First-principles data

At the r²SCAN level, SrMg2F6 in P-31m shows a wavenumber of the most intense infrared band of 422 cm-1, an integrated intensity of the strongest infrared absorption band of 1140 km/mol, a total intensity of the IR-active modes of 2183 km/mol and a max. polar LO freq. of 579 cm-1.